According to rev-vdW-DF2, CH2CH2I adsorbed on Rh(111) precovered with 9.9 F per nm² (1.01 nm² cell) has a smallest bond length between C of the adsorbate and Rh of the surface of 2.13 angstrom, a smallest bond length between I of the adsorbate and Rh of the surface of 2.68 angstrom, an intra-adsorbate C–H bond length of 1.10 angstrom, an internal C-C bond length of the adsorbate of 1.49 angstrom and an intra-adsorbate C–I bond length of 2.21 angstrom.
At the rev-vdW-DF2 level, CO on Al/Rh-terminated RhAl(110) with 4.0 preadsorbed Al(CH3) per nm² (1.01 nm² cell) shows a smallest bond length between C of the adsorbate and Rh of the surface of 1.86 angstrom and an intra-adsorbate C–O bond length of 1.16 angstrom.